Q: What does DFT (LDA) give for Sb incorporated on the Bi sublattice (Sb_Bi) (3-fold site) in Bi4As3 (#166) (1 in 16) (remark: doubtful: it relaxed to a cell whose proportions differ from the given one's by over 8%)?
A: The substitution energy is 0.02 eV.

Q: What does r2SCAN+rVV10 give for Cd substituting for Pd in ZrPdSi (Pnma) (1 in 8)?
A: The substitution energy is 2.29 eV.

Task: estimate the optPBE-vdW result for Sb substituting for Ge in La3GeS2 (P-3m1) (1 in 4).
Answer: substitution energy -0.70 eV

Task: estimate the DFT-PBEsol result for Nb incorporated on the Ta sublattice (Nb_Ta) in tantalum monoarsenide (#109) (1 in 18).
Answer: substitution energy -0.30 eV

Task: estimate the optB88-vdW result for Sn incorporated on the Al sublattice (Sn_Al) (next to 6 Rh and 2 Ru) in RuRh5Al6 (#71) (1 in 12) (remark: doubtful: it includes the strain energy of another functional's geometry).
Answer: substitution energy 2.18 eV

Q: What does AM05 give for Li incorporated on the Ga sublattice (Li_Ga) in Ca2Pt2Ga (#2) (1 in 6) (remark: doubtful: it includes the strain energy of another functional's geometry)?
A: The substitution energy is 1.10 eV.

Task: estimate the DFT-HSE06 result for Cd incorporated on the Mo sublattice (Cd_Mo) in Chevrel-phase Mo3Te4 (1 in 12).
Answer: substitution energy 1.46 eV

Q: What does DFT-r2SCAN give for Pb incorporated on the Al sublattice (Pb_Al) (next to 6 Al, 2 Cu and 6 Ni) in CoNi3Cu2Al6 (#38) (1 in 12)?
A: The substitution energy is 2.99 eV.

Task: estimate the MS-PBEl result for Hf incorporated on the Ti sublattice (Hf_Ti) in TiTa2Sb (#131) (1 in 8) (remark: doubtful: it includes the strain energy of another functional's geometry).
Answer: substitution energy 0.19 eV

Task: estimate the DFT-PBEsol result for Cl substituting for O (3-fold site) in La2PbSnO6 (R3) (1 in 24) (remark: doubtful).
Answer: substitution energy 2.78 eV

Q: What does DFT-r2SCAN give for Zn substituting for Al in Ta2MoAlN2 (P4/nmm) (1 in 8) (remark: doubtful)?
A: The substitution energy is 0.20 eV.

Task: estimate the MS-PBEl result for Pd incorporated on the Hf sublattice (Pd_Hf) in B1 hafnium(III) nitride (1 in 16) (remark: doubtful: it includes the strain energy of another functional's geometry).
Answer: substitution energy 4.13 eV

Q: What does PET-OMAD-S (machine-learned potential) give for Si incorporated on the In sublattice (Si_In) (site 2 of 2) in In3GaAs4 (#25) (1 in 12)?
A: The substitution energy is 0.56 eV.

Q: What does DFT-PBEsol give for Mg incorporated on the Sc sublattice (Mg_Sc) in ScZn2 (#189) (1 in 9)?
A: The substitution energy is 0.85 eV.

Q: What does MACE-MPA-0 (machine-learned potential) give for Zn incorporated on the Al sublattice (Zn_Al) (site 3 of 3) in InGaAl3Sb5 (#1) (1 in 9)?
A: The substitution energy is 0.17 eV.

Task: estimate the MACE-MPA-0 (machine-learned potential) result for Lu incorporated on the vanadium sublattice (Lu_V) in Cu3Au-type VPt3 (1 in 8).
Answer: substitution energy -2.38 eV